atomic F adsorbed on dried amorphous SiO2, with strained, exposed Si and 1.4 free OH per nm² (θ = 0.69 nm⁻²) was studied in rev-vdW-DF2//r2SCAN+rVV10 (remark: the same calculation in r2SCAN+rVV10 missed its lab check; one small patch, and a learned potential made the glass; the surface is metastable, as it has a lower form), where its electronic adsorption energy ΔE_ads, exothermic negative equals -3.29 eV and its ΔE_ads relative to ½ F₂(g) equals -2.11 eV. Within optB88-vdW//r2SCAN+rVV10, the reaction Mo(NtBu)2(NMe2)2 → Mo(NtBu)(NMe2)2* + NtBu* (Mo(NtBu)2(NMe2)2 = bis(tert-butylimido)bis(dimethylamido)molybdenum) at a full inhibitor layer of butanethiol (bound by BuSH → C4H9S* + ½ H2; 5.9 per nm²), less one molecule per cell, on clean (110) surface of molybdenum (1.54 nm² supercell) (remark: not checked against measurements; a surface atom is drawn up, over an unknown barrier; from a constrained structure, not a true saddle; its electronic state is in doubt) is found to have an ETS relative to the separated reactants of 5.38 eV, an ETS − EIS, with the adsorbed state as initial state (IS) of 6.41 eV and a TS energy on the inhibited surface relative to that on the uninhibited surface, each at its best site of 9.60 eV. Within LAK on r2SCAN geometries, an In atom (bonded to 5 O at 2.08 to 2.28 Å) in In-Ga-Zn oxide (amorphous, 2:2:1 metal atomic ratio) (quenched structure 1, no defects) (remark: such values missed their lab check, which had only other elements; a learned potential made the glass) is found to have a C_Q (e²qQ/h) of ¹¹⁵In of -248 MHz. Within DFT (PBEsol), polar orthorhombic (Pca21) HfO₂ with Ce on 6.25% of the cation sites ((001) film, biaxial strain ε = -2%, one quasi-random cation arrangement in a Hf₃₀Ce₂O₆₄ cell) (remark: not checked against measurements) is found to have a tr(ε^S)/3 (static, relative) of 22.0, an out-of-plane static dielectric constant at fixed strain of 23.1, a tr(ε∞)/3 of 5.33, a static relative permittivity εr along the long axis a at constant strain of 19.5, a low-frequency dielectric constant along [010], clamped cell of 23.4 and a low-frequency dielectric constant along [001], the polar axis, at constant strain of 23.1.